Computed values

Q: What does HSE06 give for interstitial Pt in tetragonal BaTiO3 (P4mm) (remark: the perfect host is probably unstable at 0 K; a lower state may be missing; spin-orbit coupling matters here, and is left out; less sure for a partly filled d or f shell; a charge may not be stable; the host's gap is unsure; this method missed its lab check)?
A: The trap level E$_t$ − E$_v$ (+4/+3) is 0.11 eV and the trap depth E$_c$ − E$_t$ (+4/+3) is 3.24 eV.

Task: estimate the r²SCAN ΔSCF on r²SCAN+rVV10 geometries result for an O atom (bonded to C; one of 5 alike) of intact adsorbed Mo(CO)6 on amorphous HfO2 with 6.7 F per nm² (coverage 0.84 per nm²) (remark: its lab check passed, but had no case like this; one small patch, and a learned potential made the glass; the surface is metastable, as it has a lower form).
Answer: E$_B$(O 1s) (adsorbate-free surface E$_{vac}$ = 0, calibrated to one experimental line) 539.81 eV, O 1s binding energy shift relative to the substrate peak 4.18 eV, O 1s initial-state shift vs. the substrate line 3.30 eV and core-hole screening contribution to the O 1s BE shift relative to the substrate signal 0.88 eV

Task: estimate the PBEsol on r²SCAN+rVV10 geometries result for the short-circuited Ru/wz-AlN/Ru heterostructure with all layers (0001)-oriented (8 cation planes thick, hcp Ru strained to fit the film, abrupt single-domain model, with 1 N added for each outermost cation at its top interface, polarized toward the top interface) (remark: not checked against measurements; includes any change in the interface's reconstruction).
Answer: uncorrected E$_{form}$ relative to the stoichiometric interface, with the nitrogen chemical potential set by N$_2$ at 0 K -0.94 eV per N added

Task: estimate the RPBE//r²SCAN+rVV10 result for the reaction H* + H* → H2(g) (recombinative desorption) at two bonded surface atoms (Ga-H and Bi-H) on otherwise clean GaAs(110) (1.35 nm² cell) (remark: not checked against measurements).
Answer: energy of reaction to the separated products -0.80 eV, reaction energy, final state = products on the surface before desorption -0.71 eV and desorption energy of the gas-phase product -0.09 eV

Q: What does BEEF-vdW on rev-vdW-DF2 geometries give for an ordered monolayer of the carboxylic acid C7H5F9O2 (R-COOH → RCOO* + H*, R = 1H,1H,2H,2H-perfluorohexyl, H* on a surface anion) on bare AlN(10-10) (3.24 molecules per nm², 1 per cell) (remark: this kind of calculation missed its lab check; such changes were mostly too negative)?
A: The Φ$_{coated}$ − Φ$_{uncoated}$ (step in E$_{vac}$ at zero band bending) is 0.05 eV.

Task: estimate the HSE06 ΔSCF result for a C atom (bonded to 2 H at 1.09 to 1.10 Å and 2 Si at 1.91 to 1.97 Å; bonded to the added H; 1.3 Å into the amorphous SiO2 from the interface at the Si face (0001) of 4H-SiC) at interstitial H (charge -1; 1.5 Å into the amorphous SiO2 from the interface at the Si face (0001) of 4H-SiC) in a stack of nitrided SiO2 on the polar faces of 4H-SiC (remark: atoms' shifts narrowly missed their lab check; one small model of the interface; includes a wider rearrangement of the stack; atoms move off their sites; includes this model's interface dipole).
Answer: C 1s XPS peak shift toward higher binding energy relative to the mean line inside defect-free 4H-SiC -0.22 eV

Task: estimate the r²SCAN result for an isolated 0.43 nm thick (11-20) slab of Al-Ir compound Al$_3$Ir (P6$_3$/mmc, #194) (2-layer slab).
Answer: separation of atomic planes 1 and 2 from the top after relaxation 2.058 Å

Q: What does RPBE//rev-vdW-DF2 give for the reaction (CH3)2NNH2* → N(CH3)2* + NH2* on Rh(111) precovered with 7.9 NH per nm² (1.01 nm² cell) (remark: the layer rearranges into a higher form than its reference, and a lower one may exist; it binds differently on the clean surface)?
A: The E$_{TS}$(covered) − E$_{TS}$(clean), both relative to the gas phase is 2.49 eV.

Q: What does r²SCAN+rVV10 give for the etch step COF2(g) → COF (on 1 La and 1 O) + F (on 3 La), with the surface's La-O formed (COF2 breaking its C-F bond) on bare hexagonal La$_2$O$_3$(0001) (simulation box with 1.20 nm² in-plane area) (remark: the path starts from an adduct; the saddle covers only a later part of the step)?
A: The ΔZPE‡ (relative to the adsorbed state) is -0.01 eV.

Task: estimate the RPBE//rev-vdW-DF2 result for the reaction Al(CH$_3$)$_3$* + ZrI$_4$* → Al(CH$_3$)$_3$I* + ZrI$_3$* on Al-terminated D023-ZrAl$_3$(110) (remark: this method puts whole depositions too far uphill; an adsorbate has partly split).
Answer: reaction energy relative to isolated adsorbed species, without coadsorbate interactions 0.30 eV

Task: estimate the r²SCAN + T-matrix and Boltzmann transport result for Mn$_{\mathrm{Ga}}$ in corundum-type gallia (orientation-averaged, defect charge +1, spin moment 3 μ$_B$, concentration 1·10²⁰ cm⁻³, neglecting scattering by free electrons and holes) (remark: this method missed its lab check on dopants that give free carriers; the defect's scattering is probably a little low; leaves out scattering by the defect's spin or reorientation).
Answer: lattice thermal conductivity reduction at room temperature 3.5 % and increase in thermal resistivity at room temperature 2.2 m K/kW

Q: What does r²SCAN+rVV10 give for perovskite-type SrZrO$_3$ incorporating 1 Ga on the Zr sublattice and 1 H in the interstices per 8 formula units (lowest-energy configuration found, zero stress, space group P1) (remark: not checked against measurements)?
A: The largest oxygen shift from the ideal position is 0.49 Å, the avg. bond distance for H is 0.982 Å, the shortest H bond length is 0.982 Å and the effective coordination number of H is 1.

Task: estimate the PBEsol result for (Mg, Hf)-codoped wurtzite AlN (12.5% and 12.5% of cation sites, respectively) with alternating doped and undoped basal planes (mechanically free, Al$_{36}$Mg$_6$Hf$_6$N$_{48}$ cell, homogeneous polarity inversion along the layered hexagonal pathway) (remark: the same calculation in r2SCAN+rVV10 missed its lab check; real films switch at far lower fields).
Answer: forward intrinsic coercive field (maximum-slope estimate from the switching path) 18.7 MV/cm and homogeneous-switching coercive field from the path's steepest slope, backward 18.6 MV/cm

Task: estimate the r²SCAN molecular dynamics result for the Ga knock-on in GaN (gallium(III) nitride) (P6$_3$mc, #186) (wurtzite (B4), 4-fold coordinated by N, 192-atom box at 0 K, initial momentum tilted about 3° from [11-20] and 33° from the bond vector toward a neighbor, with the Ga atom 3.2 Å ahead lying 0.2 Å off the recoil axis, one simulation with 74 eV transferred to the struck atom) (remark: the pseudopotentials are a few % off in the closest collision).
Answer: PKA displacement at t = 5.51 fs 0.78 Å, PKA displacement at t = 7.94 fs 1.09 Å, PKA displacement at t = 11.37 fs 1.51 Å, PKA displacement at t = 17.04 fs 2.07 Å, PKA displacement at t = 25.77 fs 2.40 Å and PKA displacement at t = 38.92 fs 2.50 Å

Q: What does HSE06 on r²SCAN geometries give for an O atom (bonded to 2 Ga and 1 Zn; 2.76 Å from the defect) at interstitial H (charge +1; as a hydroxyl; nearest metals Zn at 2.4 Å, Zn at 2.4 Å, Zn at 2.5 Å, Zn at 2.7 Å and In at 2.7 Å) in a-In–Ga–Zn–O with cation ratio In:Ga:Zn = 1:1:4 (remark: such values missed their lab check; a learned potential made the glass)?
A: The NQCC C_Q for ¹⁷O is 4.71 MHz.

Q: What does PBE0-D3(BJ)//ωB97X-D3(BJ) give for the reactant complex of the gas-phase oxidative addition Mo(CH2CHCH2)Cp(CO) + CH4 → MoH(CH2CHCH2)(CH3)Cp(CO) (singlet spin state) (remark: not checked against measurements)?
A: The ΔH(298 K) relative to separated reactants is -27.6 kJ/mol.